monoclinic gallium oxide(100), t_film = 17.9 Å by optB86b-vdW (remark: doubtful: it includes the strain energy of another functional's geometry) → surface energy 0.8 J/m2
InAl2AsSb2 (Cm), (010) surface, 6.6 Å film by PET-OMat-S+D3(BJ) (machine-learned potential) → surface energy 0.7 J/m2